| crystal | system | theory | remark | Bader charge of the reacting Cu atom at the transition state [e] | Bader charge of the reacting O atom at the transition state [e] | Bader charge of the reacting Hf atom at the transition state [e] | Bader charge of the reacting Cl atom at the transition state [e] |
|---|---|---|---|---|---|---|---|
| clean (111) facet of Cu | reaction [C5H7O2]* + HfCp2Cl2 → Cl* + [C5H7O2]Hf(C5H5)2Cl* (HfCp2Cl2 = dichlorobis(cyclopentadienyl)hafnium) at a full inhibitor layer of acetylacetone (enol) (bound by Hacac → C5H7O2* + ½ H2; 2.7 per nm²), 1.48 nm² cell | r²SCAN+rVV10 | an unconfirmed saddle | 0.07 | -1.25 | 2.28 | -0.66 |